According to scalar-relativistic r²SCAN, the K + Ga system (two neutral atoms in free space) (lowest potential curve found, separated-atom asymptote set to zero) (remark: not checked against measurements) has an interaction energy at a separation of 1.8 Å of 4.908 eV, an interaction energy at a separation of 2 Å of 2.359 eV, an interaction energy at a separation of 2.2 Å of 0.974 eV, an interaction energy at a separation of 2.4 Å of 0.233 eV, an interaction energy at a separation of 2.6 Å of -0.130 eV and an interaction energy at a separation of 2.8 Å of -0.432 eV. At the HSE06-D3(BJ)//r²SCAN+rVV10 level, the reaction O-H* + Mo(NtBu)2(NMe2)2 → O-Mo(NtBu)2(NMe2)* + HNMe2 (first ligand exchange) on hydroxylated monoclinic HfO2(-111), with 2.3 terminal OH and 2.3 bridging OH per nm² (1.31 nm² cell) (remark: not checked against measurements) shows a reactant adsorption energy (negative if bound) of -2.23 eV, a reaction energy from separated reactants to separated products of -1.38 eV, an E<sub>rxn</sub> at the most stable site found (separated products vs. separated reactants) of -2.80 eV, an energy change from separated reactants to products still adsorbed on the surface of -2.24 eV and an E<sub>des</sub> of the gaseous product of 0.85 eV. According to LAK on r²SCAN geometries, an O atom (bonded to 1 In, 1 Ga and 1 Zn; 3.42 Å from the defect) at interstitial H (charge -1; as H on metal; nearest metals Zn at 1.7 Å, In at 1.9 Å, In at 3.4 Å, Zn at 3.5 Å and Ga at 3.5 Å) in low-density non-crystalline InGaZnO<sub>4</sub> (mass density 4.75 g/cm³) (remark: such values missed their lab check; a learned potential made the glass; usually not the lowest form at this charge; includes a lasting rearrangement of the glass) has a ¹⁷O QCC (C_Q) of 4.33 MHz. At the LAK on r²SCAN geometries level, an In atom (neighbours O at 2.09, 2.10, 2.16, 2.18 and 2.25 Å; nearest metal In at 3.09 Å; 2.19 Å from the defect) at an O vacancy (charge +2; the missing O was bonded to 2 In and 1 Ga; nearest metals In at 2.2 Å, Ga at 2.9 Å, Zn at 3.2 Å, In at 3.4 Å and Ga at 3.8 Å) in amorphous 2:1:1 indium-gallium-zinc oxide (remark: such values missed their lab check, which had only other elements; a learned potential made the glass) shows a ¹¹⁵In NQCC (C_Q) of 273 MHz and an EFG asymmetry parameter η of 0.21. According to RPBE on rescaled r²SCAN geometries, interstitial Ar in Mo (Im-3m) (most stable site, Ar next to 4 Mo, Ar taken from Ar gas) (remark: not checked against measurements) has a solution energy E<sub>sol</sub> excluding zero-point energy of 12.87 eV and a heat of solution with the ZPE correction calculated in r2SCAN of 12.94 eV. At the harmonic transition-state theory on r²SCAN+rVV10//rev-vdW-DF2 level, the loss of the CH<sub>3</sub>CH(CH<sub>2</sub>)CH<sub>3</sub> ligand from Al(CH<sub>3</sub>CH(CH<sub>2</sub>)CH<sub>3</sub>)F<sub>2</sub>* to form AlF<sub>2</sub>* and CH<sub>3</sub>CH(CH<sub>2</sub>)CH<sub>3</sub>* on the Al-terminated (110) surface of Al<sub>3</sub>Ta (remark: the same calculation in rev-vdW-DF2 missed its lab check on barriers; an earlier saddle may be higher) shows a lg(k<sub>fwd</sub>/s⁻¹) at 200 °C of 1.0, a lg(k<sub>fwd</sub>/s⁻¹) at 300 °C of 3.0, a lg(k<sub>fwd</sub>/s⁻¹) at 400 °C of 4.5, a log10 of the reverse rate constant in s⁻¹ at 300 °C, per site at unit coverages of 10.8 and a log10 of the reactive uptake coefficient per gas-surface collision at T = 300 °C of 0.0. According to ωB97M-V//r²SCAN+rVV10, EtSH adsorbed on Ge(100)-(2×1), with one H on each dimer atom (molecular adsorption, coverage 0.78 nm⁻²) (remark: not checked against measurements) has a ΔE<sub>ads</sub> (negative means binding) of -0.39 eV. At the LC-ωPBE-D3(BJ)/SMD//B3LYP-D4 level, the aqueous cleavage of the B-O bond of B(OH)F-OSi(OH)3 (a cluster model of borosilicate glass) by water (helped by H3PO4) (3 further explicit waters, etchant at 1 mol/L, associative path) (remark: this method missed its lab check) shows a Gibbs free energy of the reactant complex relative to the separated reactants at 25 °C of 10.5 kJ mol⁻¹, a ΔG of TS1 for B-O bond formation at 25 °C with respect to the separate reactants of 29.7 kJ mol⁻¹, a Gibbs free energy of the first intermediate (adduct) relative to the separated reactants at 25 °C of -6.0 kJ mol⁻¹, a second-intermediate free energy referenced to the free reactants (adduct, 25 °C) of 10.3 kJ mol⁻¹, a TS3 free energy vs. free reactants (H transfer with B-O bond rupture, 25 °C) of 49.1 kJ mol⁻¹ and a relative free energy of the product complex (PC) at 25 °C, with the sum of the isolated reactants set to zero of 21.0 kJ mol⁻¹.